Within r²SCAN on r²SCAN+rVV10 geometries, an I atom (in I2Si; bonded to Si, and to Ta of the surface; one of 2 alike) of reacted SiI4 (split into I2Si (on Ta) and 2 × I (on Ta)) on TaN(100) (cubic, clean, distorted) (adsorbed at a surface density of 0.65 × 10¹⁴ per cm²) (remark: the thin slab distorts; the surface is metastable, as it has a lower form; other products may be lower) is found to have an I Bader charge (ground state) of -0.47 e, an atoms-in-molecules (AIM) charge on I with the core vacancy present and its charge counted of 0.03 e, a ΔN_Bader of the adsorbate (core-hole state minus ground state, overestimates charge transfer) of 0.64 and an initial-state I 3d5/2 CLS range over like atoms (max − min) of 0.08 eV.
Within r²SCAN on r²SCAN+rVV10 geometries, an I atom (in I3Ti; bonded to Ti; accepting an H bond from O; one of 3 alike) of the adsorbed product of the step O-H* + TiI4 → O-TiI3* + HI on anatase TiO2(001) hydroxylated to 4.7 terminal OH groups/nm² (adsorbed at a surface density of 0.78 × 10¹⁴ per cm²) (remark: the real surface's full reconstruction is left out; the product may have lower forms) is found to have an I Bader charge (ground state) of -0.49 e, an atoms-in-molecules (AIM) charge on I with the core vacancy present and its charge counted of 0.10 e, a ΔN_Bader of the adsorbate (core-hole state minus ground state, overestimates charge transfer) of 0.20 and an initial-state I 3d5/2 CLS range over like atoms (max − min) of 0.42 eV.
An I atom (in I3Si; bonded to Si) of reacted SiI4 (split into I3Si (on Ti) and I (on Ti)) on clean TiN(100) slab (adsorbed at a surface density of 0.86 × 10¹⁴ per cm²) was studied in r²SCAN on r²SCAN+rVV10 geometries (remark: other products may be lower), where its I Bader charge (ground state) equals -0.51 e.
An I atom (in I3Ti; bonded to Ti, and to Co of the surface) of reacted TiI4 (split into I3Ti (on Co and Si) and I (on Co and Si)) on clean Si-Co-Si trilayer-terminated CoSi2(111) (adsorbed at a surface density of 0.91 × 10¹⁴ per cm²) was studied in r²SCAN on r²SCAN+rVV10 geometries (remark: other products may be lower), where its I Bader charge (ground state) equals -0.30 e, its atoms-in-molecules (AIM) charge on I with the core vacancy present and its charge counted equals 0.03 e and its ΔN_Bader of the adsorbate (core-hole state minus ground state, overestimates charge transfer) equals 0.79.